crystal  space group  method  net magnetic moment μ [μ_B/atom]
La5YMg4  P4/mmm, No. 123  r2SCAN  0.07
Pu(HPO3)2  P-3m1, No. 164  r2SCAN+rVV10  0.00
V14WFe  Cmmm, No. 65  r2SCAN  0.13
Ni2Pt  Immm  r2SCAN  0.67